compound & system & method & result \\
\hline
clean Co(0001) surface & H2O adsorbed on a full inhibitor layer of butylphosphonic acid (bound by BuPO3H2 → PC4H10O3* + ½ H2; 5.4 per nm²), in-plane cell area 1.47 nm² & r²SCAN+rVV10 & shortest distance from the molecule's O to the surface's Co 2.03 Å; shortest distance from the molecule's H to the surface's O 1.74 Å; shortest distance from the molecule's H to the surface's P 2.51 Å; net Bader charge of the adsorbed molecule 0.04 e \\
wurtzite CoO(0001) with 5.7 bridging OH per nm² (a model of native cobalt oxide) & MoO2Cl2 adsorbed on a full inhibitor layer of acetylacetone (enol) (bound by Hacac + OH* → C5H7O2* + H2O; 2.8 per nm²), in-plane cell area 1.40 nm² & r²SCAN+rVV10 & shortest distance from the molecule's O to the surface's Co 1.97 Å; shortest distance from the molecule's Mo to the surface's O 1.80 Å; height of the precursor's Mo above the undisturbed layer's top heavy atom -1.7 Å; net Bader charge of the adsorbed molecule -0.65 e \\